DFT results

CuSiO3 (space group P2/m) was studied in r2SCAN+U+rVV10, where its magnetic moment equals 0.00 μ_B/atom.